DFT results

Y3Al (Pm-3m)
functional: mBEEF
ΔHf: -0.18 eV/atom

WPtCu (P4/nmm)
functional: PET-OMat-S (machine-learned potential)
ΔHf: -0.15 eV/atom